DFT results

compound	space group	system	theory	remark	result
Ti$_6$CuTe$_2$	P-62m, no. 189	(10-10) facet, 12.2 Å thick layer	DFT (LDA)	-	average DOS within approximately ±0.2 eV of the Fermi level 1.454 states/eV per atom
Mn5Si3-type Y$_5$Si$_3$	-	-	DFT (LDA)	-	average DOS within approximately ±0.4 eV of the Fermi level 0.689 states/eV per atom
HfCoSi	I4/mmm, no. 139	-	MACE-MPA-0 (machine-learned potential)	without LO-TO splitting	highest optical phonon frequency at Γ 343 cm⁻¹
SrRu$_2$O$_6$	P-31m, no. 162	point defect $\mathrm{N_{O}}$, substituted fraction x = 1/18	BEEF-vdW	-	energy of substitution 2.92 eV
BaTiNiP$_2$	I-4m2, no. 119	point defect $\mathrm{Ti_{Ni}}^{0}$, 25-atom cell, chemical potentials of the pure elements	hybrid DFT (HSE06)	doubtful: it includes the strain energy of another functional's geometry	ΔE$_f$ 0.62 eV
HfTaSe4	P-3m1	neutral Ta vacancy, 36-atom cell, from the pure elements	rev-vdW-DF2	-	ΔE$_f$ 3.14 eV
D03 Fe$_3$Ga	-	point defect $\mathrm{Ni_{Fe}}$ (next to 8 Fe), substituted fraction x = 1/24	DFT (r2SCAN)	-	a-axis lattice constant 5.792 Å; average bond length at the dopant site (8 nearest neighbors) 2.493 Å; change in cell volume per atom -0.147 %
Ti$_3$CoPd$_2$	P4/mmm, no. 123	(110) facet, 7.9 Å thick layer	EAM (force field)	-	γ$_{surf}$ 1.56 J/m^2
Ti$_3$GaN	P4/mbm, no. 127	(101) facet, 13.5 Å thick layer	DFT (r2SCAN)	-	γ$_{surf}$ 2.36 J/m^2
La$_2$Ni$_4$AuSb$_3$	P-4m2, no. 115	point defect $\mathrm{Hg_{Au}}$, substituted fraction x = 1/4	SOGGA	-	average DOS within approximately ±0.4 eV of the Fermi level 0.578 states/eV per atom
MnNi$_3$Ga$_2$	P-3m1, no. 164	(10-10) facet, 7.0 Å thick layer	DFT (LDA)	-	vacuum work function 4.85 eV
Mn$_5$ZnGa$_2$	I4/mmm, no. 139	(100) facet, 9.4 Å thick layer	MACE-MPA-0 (machine-learned potential)	-	γ$_{surf}$ 1.62 J/m^2
Sc$_2$LiAgHf$_2$Se$_8$	Imm2, no. 44	-	vdW-DF-cx	doubtful: it includes the strain energy of another functional's geometry	formation energy per atom -1.33 eV per atom
Ba6Al3InO12	Amm2	-	hybrid DFT (HSE06)	-	computed E$_g$ 2.67 eV
Sr$_2$CdBiSb	Cmc2$_1$, no. 36	-	hybrid DFT (HSE06)	-	E$_{mix}$ (ref. Sr$_2$CdSb$_2$ and Sr$_2$CdBi$_2$, both Cmc21) 0.815 meV/atom
Li3H3N2	Pm	O substituting for N (4-fold site), 1 in 8	DFT (LDA)	doubtful: it includes the strain energy of another functional's geometry	energy of substitution -0.50 eV